Calculated properties

At the PBE+D3(BJ) level, a tellurium atom occupying a bromine lattice site (Te_Br) in orthorhombic SiPBr [Ima2, #46] (on 1 of 10 sublattice sites) shows a substitution energy of 1.19 eV.
At the r2SCAN+D3(BJ) level, a zinc atom occupying a gallium lattice site (Zn_Ga) (site 4 of 4) in triclinic Ga4Te3S [P1, #1] (on 1 of 16 sublattice sites) shows a substitution energy of 0.66 eV.
According to revPBE, Pb substituting for Al in AlB2 [P6/mmm] (1 in 18) (remark: doubtful: it includes the strain energy of another functional's geometry) has a substitution energy of 5.16 eV.
According to DFT-LDA, Sb substituting for Se in HfSe2 [P-3m1] (under -3% of biaxial strain in the (0001) plane, 1 in 18) (remark: doubtful: it includes the strain energy of another functional's geometry) has a substitution energy of 2.26 eV.
At the rSCAN level, a platinum atom occupying a nickel lattice site (Pt_Ni) in cubic Laves phase Ni2Hf (on 1 of 16 sublattice sites) (remark: doubtful: it includes the strain energy of another functional's geometry) shows a substitution energy of -0.95 eV.
At the DFT (PBEsol) level, a tin atom occupying a magnesium lattice site (Sn_Mg) (site 3 of 3) in monoclinic MgZnO2 (magnesium zinc oxide) [Pm, #6] (on 1 of 6 sublattice sites) shows a substitution energy of 3.92 eV.
According to SevenNet-l3i5 (machine-learned potential), an arsenic atom occupying a sulfur lattice site (As_S) (3-fold site) in rhombohedral PbZnS2 (lead zinc sulfide) [R3m, #160] (on 1 of 14 sublattice sites) (remark: doubtful: it includes the strain energy of another functional's geometry) has a substitution energy of 1.52 eV.
According to PET-OMat-S (machine-learned potential), Al substituting for Li in LiBa3N [P63/mmc] (1 in 6) has a substitution energy of -0.01 eV.
According to PET-OMat-S (machine-learned potential), In substituting for Al in ScAlO3 [R3c] (1 in 8) has a substitution energy of 4.42 eV.
At the MACE-MPA-0+D3(BJ) (machine-learned potential) level, a sulfur atom occupying a nitrogen lattice site (S_N) (site 2 of 4) in monoclinic Si2GeN4 [P21/m, #11] (on 1 of 16 sublattice sites) shows a substitution energy of 2.46 eV.
At the DFT-LDA level, a bromine atom occupying a sulfur lattice site (Br_S) (next to 3 Ta) in hexagonal TaMoS4 (tantalum molybdenum sulfide) [P-6m2, #187] (on 1 of 16 sublattice sites) (remark: doubtful: it includes the strain energy of another functional's geometry) shows a substitution energy of -0.34 eV.
According to r2SCAN+D3(BJ)-ATM, a gallium atom occupying a germanium lattice site (Ga_Ge) in orthorhombic TiGeSi [F222, #22] (on 1 of 12 sublattice sites) (remark: doubtful: it includes the strain energy of another functional's geometry) has a substitution energy of 0.10 eV.
According to DFT (PBEsol), a silicon atom occupying a boron lattice site (Si_B) in tetragonal BPS4 [I-4, #82] (on 1 of 5 sublattice sites) has a substitution energy of 0.95 eV.
According to DFT (PBEsol), a manganese atom occupying an iron lattice site (Mn_Fe) in trigonal intermetallic FeNiCu [P3m1, #156] (on 1 of 9 sublattice sites) has a substitution energy of 0.27 eV.
According to r2SCAN meta-GGA, a selenium atom occupying an arsenic lattice site (Se_As) in pyrite-type PdAs2 (on 1 of 16 sublattice sites) has a substitution energy of -0.07 eV.
According to PET-MAD-S 1.6 (machine-learned potential), a zinc atom occupying an indium lattice site (Zn_In) (11-fold site) in trigonal intermetallic Pd2In3 [P-3m1, #164] (on 1 of 18 sublattice sites) has a substitution energy of 0.32 eV.
At the MACE-MPA-0+D3(BJ) (machine-learned potential) level, Te substituting for Cl (site 2 of 2) in CsRbO6Cl2 [R3m] (1 in 6) shows a substitution energy of -1.78 eV.
According to r2SCAN meta-GGA, a phosphorus atom occupying a sulfur lattice site (P_S) (site 2 of 3) in monoclinic Sn3TiS4Se4 [Cm, #8] (on 1 of 8 sublattice sites) has a substitution energy of 2.16 eV.
At the SevenNet-l3i5+D3(BJ) (machine-learned potential) level, an oxygen atom occupying a nitrogen lattice site (O_N) in 2H-AlN (biaxial ε∥ = +2.4% on (0001), doping level 1/24) shows a substitution energy of -1.60 eV.
According to DFT (PBE), Sn substituting for Ga in InGaAl2N4 [P-42m] (under +1% of biaxial strain in the (001) plane, 1 in 4) (remark: doubtful: it includes the strain energy of another functional's geometry) has a substitution energy of 2.37 eV.
According to DFT-LDA, Te substituting for As (next to 1 Al and 3 Ga) in Ga2AlAs3 [Imm2] (under +0.75% of biaxial strain in the (001) plane, 1 in 15) (remark: doubtful: it includes the strain energy of another functional's geometry) has a substitution energy of 0.93 eV.
At the optB86b-vdW level, Cu substituting for Hg in CdHg2Te3 [C2] (1 in 8) (remark: doubtful: it includes the strain energy of another functional's geometry) shows a substitution energy of 0.60 eV.
At the DFT (PBEsol) level, an arsenic atom occupying a selenium lattice site (As_Se) in tetragonal CuRh2Se4 (copper rhodium selenide) [I41/amd, #141] (on 1 of 16 sublattice sites) shows a substitution energy of 0.28 eV.
At the DFT-LDA level, a ruthenium atom occupying a palladium lattice site (Ru_Pd) (next to 12 Pd) in trigonal intermetallic PtPd2 [P-3m1, #164] (on 1 of 16 sublattice sites) (remark: doubtful: it includes the strain energy of another functional's geometry) shows a substitution energy of 0.55 eV.